Simulation summary

At the r²SCAN+rVV10 level, pseudomorphic V on Fe(100) shows an in-plane biaxial strain relative to the film's own bulk bcc (100) (positive = tensile) of -4.0 %. According to r²SCAN+rVV10, antipolar orthorhombic Pbca HfO2 with a titanium cation fraction of 12.5% (stress-free, one quasi-random Hf28Ti4O64 cell) (remark: not checked against measurements) has an energy referenced to the polar Pca21 structure of -15.2 meV per formula unit. According to ωB97M-V/C-PCM//B3LYP-D4, the aqueous cleavage of the Si-O bond of SiF3-OSiH3 (a cluster model of SiO2) by H2SO4 (3 further explicit waters, etchant at 1 mol/L, its parts already together, associative path) (remark: this method missed its lab check; in ωB97M-V/SMD it lies below a neighboring minimum, so is no barrier from that side) has an activation free energy from the separated reactants to the first transition state (Si–O bond formation) at 25 °C of 39.7 kJ mol⁻¹ and a relative free energy of the second transition structure (H transfer) at 25 °C, with the sum of the isolated reactants set to zero of 63.6 kJ mol⁻¹. According to r²SCAN on r²SCAN+rVV10 geometries, intact adsorbed RuO4 on Si3N4 (amorphous, 4.3 NH2 + 4.3 NH per nm²) (coverage 0.86 per nm²) (remark: one small patch, and a learned potential made the glass; the surface is metastable, as it has a lower form; a bond of the surface opens) has a vacuum level with the adsorbate relative to that of the adsorbate-free surface of 1.33 eV.